Simulation summary

reaction Mo(PhEt)2* → Mo(cyclo[C(CHCH3)CHCHCHCHCH])(PhEt)* + H* on Mo(110) precovered with 9.1 NH per nm², 1.75 nm² cell, PhEt: ethylbenzene / r2SCAN+rVV10//rev-vdW-DF2 (remark: the same calculation in rev-vdW-DF2 missed its lab check on clean surfaces' barriers; the program warned about an electronic state; the layer rearranges into a higher form than its reference, and a lower one may exist) / activation barrier relative to the adsorbed reactant: 0.33 eV
H2O* dissociation to OH* + H* at the (10-11) surface of ruthenium / rev-vdW-DF2 (remark: this method missed its lab check) / activation barrier relative to the adsorbed reactant: 0.63 eV / ETS relative to the gas-phase reactant: -0.02 eV
reaction Al(Me-amd)(CH3)* → Al(CH3)* + Me-amd* on Rh(111), Me-amd: N,N'-dimethylacetamidinate / RPBE//rev-vdW-DF2 / activation barrier relative to the adsorbed reactant: 0.18 eV